First-principles data

An Ir dopant on a Mg site in normal spinel magnesium aluminium oxide was studied in r2SCAN meta-GGA, where its distance from the Ir atom to its nearest neighbour, O (charge +3) equals 1.86 Å, its displacement of the Ir atom from the lattice site (charge +3) equals 0.10 Å, its distance from the Ir atom to its nearest neighbour, O (charge +2) equals 1.93 Å, its displacement of the Ir atom from the lattice site (charge +2) equals 0.17 Å, its distance from the Ir atom to its nearest neighbour, O (charge +1) equals 1.96 Å and its displacement of the Ir atom from the lattice site (charge +1) equals 0.17 Å.
An Ir dopant on a Zn site in ordered inverse spinel dizinc stannate (No. 91) (Wyckoff 4a site, 6-fold coordinated by O, mean neighbour distance 2.13 Å) was studied in r2SCAN meta-GGA, where its distance from the Ir atom to its nearest neighbour, O (charge +3) equals 1.96 Å, its displacement of the Ir atom from the lattice site (charge +3) equals 0.10 Å, its distance from the Ir atom to its nearest neighbour, O (charge +2) equals 2.01 Å, its displacement of the Ir atom from the lattice site (charge +2) equals 0.11 Å, its distance from the Ir atom to its nearest neighbour, O (charge +1) equals 2.07 Å and its displacement of the Ir atom from the lattice site (charge +1) equals 0.12 Å.